a Si dangling bond with mixed back-bonding (two O, one Si) near SiO2-covered Si(110) (1.4 Å into the amorphous SiO2 from interface 1, total charge 0, reaction: Si-H + HF → Si-F + H2) was studied in r²SCAN+rVV10 (remark: one path at one site in one model; not checked against measurements), where its energy of the initial state relative to the neutral passivated site alone and HF in the gas equals -0.53 eV, its energy of the transition state relative to the neutral passivated site alone and HF in the gas equals 0.92 eV and its reaction energy from separated reactants to separated products equals -1.58 eV.
Within RPBE, the As_2O≡Ga• defect near the interface of Al2O3 on cation-ended In0.5Ga0.5As(001) (0.5 Å into the In0.5Ga0.5As from interface 2, the lower cation-terminated (001) face of In0.5Ga0.5As against Al2O3, total charge 0, reaction: Ga-H + HF → Ga-F + H2) (remark: one path at one site in one model; not checked against measurements) is found to have an energy of the initial state relative to the neutral passivated site alone and HF in the gas of 0.14 eV, an energy of the transition state relative to the neutral passivated site alone and HF in the gas of 0.24 eV, an energy of the final state relative to the neutral passivated site alone and HF in the gas of -0.47 eV and a reaction energy from separated reactants to separated products of -0.91 eV.